Computed values

[LC-ωPBE] a Si dangling bond (backed by two O and one Si) near the interface of SiO2 on Si(110), 1.4 Å into the amorphous SiO2 from interface 1, total charge 0, reaction: Si• + H2 → Si-H + H (remark: one path at one site in one model; the released atom ends up bonded, not free; the same calculation in HSE06 missed its lab check): energy of the initial state relative to the neutral dangling bond alone and H2 in the gas = 0.17 eV, energy of the transition state relative to the neutral dangling bond alone and H2 in the gas = 0.95 eV, energy of the final state relative to the neutral dangling bond alone and H2 in the gas = 0.30 eV, reaction energy from separated reactants to separated products = 0.62 eV
[r²SCAN] N-Si2 dangling bond near the polar GaN/Si₃N₄ interfaces, 5.2 Å into the amorphous Si3N4 from interface 1, the Ga face, (0001), of GaN against Si3N4, total charge 0, reaction: N• + H2 → N-H + H (remark: one path at one site in one model; not checked against measurements): energy of the initial state relative to the neutral dangling bond alone and H2 in the gas = 0.42 eV, energy of the transition state relative to the neutral dangling bond alone and H2 in the gas = 1.03 eV, energy of the final state relative to the neutral dangling bond alone and H2 in the gas = 0.31 eV, reaction energy from separated reactants to separated products = 0.31 eV
[HISS] a Si dangling bond (backed by two Si and one Ge) near the interface of SiO2 on Si0.75Ge0.25(110) strained to Si, 0.8 Å into the Si0.75Ge0.25 from interface 2, total charge 0, reaction: Si• + H2 → Si-H + H (remark: one path at one site in one model; the released atom ends up bonded, not free; the same calculation in HSE06 missed its lab check): energy of the initial state relative to the neutral dangling bond alone and H2 in the gas = 0.20 eV, energy of the transition state relative to the neutral dangling bond alone and H2 in the gas = 1.37 eV, energy of the final state relative to the neutral dangling bond alone and H2 in the gas = 0.90 eV, reaction energy from separated reactants to separated products = 1.14 eV
[r²SCAN] an N dangling bond (backed by two Si) near the interface of Si3N4 on Si(001), 0.4 Å into the Si from interface 1, total charge 0, reaction: N• + H2 → N-H + H (remark: one path at one site in one model; the released atom ends up bonded, not free; the reactants have a lower arrangement; not checked against measurements): energy of the initial state relative to the neutral dangling bond alone and H2 in the gas = 0.76 eV
[r²SCAN+rVV10] threefold-coordinated Si atom with one dangling bond and three Si neighbours, near the interface between Al₂O₃ and Si(001), 0.5 Å into the Si from interface 2, the lower (001) face of Si against Al2O3, total charge 0, reaction: Si• + H2 → Si-H + H (remark: one path at one site in one model; the released atom ends up bonded, not free; the same calculation in HSE06 missed its lab check): energy of the initial state relative to the neutral dangling bond alone and H2 in the gas = 0.01 eV, energy of the transition state relative to the neutral dangling bond alone and H2 in the gas = 0.98 eV, energy of the final state relative to the neutral dangling bond alone and H2 in the gas = 0.07 eV, reaction energy from separated reactants to separated products = 1.15 eV
[r²SCAN] interfacial Ge dangling bond (Si₂Ge back-bonds) at SiO₂ on unstrained Si₀.₂₅Ge₀.₇₅(001), 1.4 Å into the Si0.25Ge0.75 from interface 1, total charge 0, reaction: Ge• + H2 → Ge-H + H (remark: one path at one site in one model; the released atom ends up bonded, not free; the same calculation in HSE06 missed its lab check): energy of the initial state relative to the neutral dangling bond alone and H2 in the gas = 0.14 eV, energy of the transition state relative to the neutral dangling bond alone and H2 in the gas = 1.50 eV, energy of the final state relative to the neutral dangling bond alone and H2 in the gas = 0.37 eV, reaction energy from separated reactants to separated products = 1.57 eV
[LC-ωPBE] Al dangling bond bonded to three N, close to the interface of Si₃N₄ on polar Al₀.₂₅Ga₀.₇₅N faces, 0.7 Å into the Al0.25Ga0.75N from interface 1, the metal face, (0001), of Al0.25Ga0.75N against Si3N4, total charge 0, reaction: Al• + H2 → Al-H + H (remark: one path at one site in one model; the H2 is bound to the site; the released atom ends up bonded, not free; not checked against measurements): energy of the initial state relative to the neutral dangling bond alone and H2 in the gas = 0.61 eV, energy of the transition state relative to the neutral dangling bond alone and H2 in the gas = 1.10 eV, energy of the final state relative to the neutral dangling bond alone and H2 in the gas = -0.17 eV, reaction energy from separated reactants to separated products = 0.78 eV
[r²SCAN] germanium dangling bond with two O back-bonds and one Ge back-bond near the GeO₂/Ge(001) interface (model no. 2), 1.1 Å into the amorphous GeO2 from interface 1, total charge 0, reaction: Ge• + H2 → Ge-H + H (remark: one path at one site in one model; not checked against measurements): energy of the initial state relative to the neutral dangling bond alone and H2 in the gas = 0.06 eV, energy of the transition state relative to the neutral dangling bond alone and H2 in the gas = 1.39 eV, reaction energy from separated reactants to separated products = 1.43 eV